First-principles data

Al on the Ge site in GeSi2O6 [C2] (1 in 4) was studied in DFT (PBEsol), where its total spin magnetic moment of the cell equals 1 Bohr magnetons and its largest on-site spin moment equals 0.109 Bohr magnetons.

Within DFT (PBEsol), an ordered Mg0.5Zn0.5Se(11-20) slab [P3m1] (8.2 Å film) is found to have a specific surface energy of 0.39 J/m².